First-principles data

According to PBE+U, K2FeGe2O6 [C2221] has a volume of 17 Å³ per atom.
According to GGA-PBEsol, Al$_4$WTa [Cmmm, no. 65] has a density of 8.374 g/cm³, a mean distance to the nearest neighbour of 2.724 Å, a lattice constant a of 4.499 Å, a lattice constant b of 9.282 Å, a lattice constant c of 4.489 Å and a mean distance from the Al site to its 10 nearest neighbours of 2.801 Å.
At the DFT-LDA level, a sheet of SnBiSbTe4 (+2% uniaxial strain in its plane, at right angles to a shortest lattice vector) shows an electron affinity of 4.8 eV.
At the EAM (force field) level, Ni$_2$PtCo [Pmmm, no. 47] shows a bulk modulus of 196 GPa.
According to GGA-PBE, TiZr2HfSi4 [Pmm2] has a formation energy of -0.5 eV per atom.
At the revTPSS level, FePd$_3$ [R$\bar{3}$m, no. 166] (on the lattice of Ni3Fe) shows a net magnetic moment of 0.8 μB per atom. In experiments on unstrained FePd3 (Cu3Au type, Pm-3m), the saturation moment per atom is 1 μB (approximate value).
According to GGA-PBE, SnK$_2$Br$_3$I$_3$ [Fmm2, no. 42] has a formation energy of -1.1 eV per atom.
According to PBE+D3(BJ), BeBrCl [Pbam, no. 55] (-1% uniaxial strain along [001]) has a mean electron effective mass of 0.60 electron masses.